{"compound": "beryllium cadmium lead selenide Be2CdPbSe4", "space_group": "I-4", "method": "HSE06", "frequency of the lowest Γ-point optical mode (negative values denote imaginary frequencies) [cm^-1]": 49.57}
{"compound": "Cs4InF5", "space_group": "I4", "method": "PBEsol", "frequency of the lowest Γ-point optical mode (negative values denote imaginary frequencies) [cm^-1]": -65.53, "one-third of the trace of the high-frequency dielectric tensor": 2.829, "directionally averaged long-wavelength refractive index": 1.682, "Δn (ne − no)": -0.008}
{"compound": "intermetallic Li5Pd", "space_group": "P-62m", "method": "HSE03", "frequency of the lowest Γ-point optical mode (negative values denote imaginary frequencies) [cm^-1]": 120.6}
{"compound": "TiGeO4", "space_group": "I-4m2", "system": "-2% (001) biaxial strain", "method": "PBEsol", "frequency of the lowest Γ-point optical mode (negative values denote imaginary frequencies) [cm^-1]": 192.1, "lattice thermal conductivity (κxx + κyy + κzz)/3 at 300 K [W/mK]": 17.22, "basal-plane (⊥ c) lattice thermal conductivity at T = 300 K [W/mK]": 20.16, "κL along the c axis at 300 K [W/mK]": 11.34, "isotopically pure lattice thermal conductivity κ_pure at 300 K, averaged over x, y and z [W/mK]": 17.46}
{"compound": "CdHgZn4S6", "space_group": "P3m1", "method": "PBEsol", "frequency of the lowest Γ-point optical mode (negative values denote imaginary frequencies) [cm^-1]": 24.34}
{"compound": "Mg2Pd2Al", "space_group": "Immm", "system": "+1.5% uniaxial strain along [001], other dimensions held", "method": "HSE06", "frequency of the lowest Γ-point optical mode (negative values denote imaginary frequencies) [cm^-1]": 78.51}
{"compound": "intermetallic Cu3Mn", "space_group": "R-3m", "method": "PET-OMat-S (machine-learned potential)", "remark": "not the ground state", "frequency of the lowest Γ-point optical mode (negative values denote imaginary frequencies) [cm^-1]": -36.78}
{"compound": "SnFe3Ge2", "space_group": "P6/mmm", "system": "-1.5% uniaxial strain along [11-20], other dimensions held", "method": "PBEsol", "frequency of the lowest Γ-point optical mode (negative values denote imaginary frequencies) [cm^-1]": 86.73}